A pair made of a P atom occupying a Si lattice site and H at an interstitial site in zinc-blende SiGe (an ordered alloy, charge +1, spin 1/2, about C3v symmetry, nucleus: Ge with 1 H at 1.85 Å and 3 Si at 2.36 Å, with the most spin) was studied in DD-PBE0 on HSE06 geometries (remark: this charge is never the stable one; the isotropic part lacks core polarization), where its ⁷³Ge isotropic HF parameter a equals -27.0 MHz and its b(⁷³Ge) (hyperfine tensor with A∥ = a + 2b) equals -20.6 MHz. Within PBEsol on HSE06 geometries, a vacancy on the Ge sublattice in α-quartz GeO2 [P3_121, #152] (charge -1, spin 1/2, about C1 symmetry, nucleus: Ge with 4 O at 1.73 to 1.74 Å, 4.42 Å from the atom with the most spin) (remark: this charge is never the stable one; another electronic state than HSE06's; the isotropic part lacks core polarization) is found to have a ⁷³Ge isotropic HF parameter a of 0.63 MHz and a b(⁷³Ge) (hyperfine tensor with A∥ = a + 2b) of -0.13 MHz.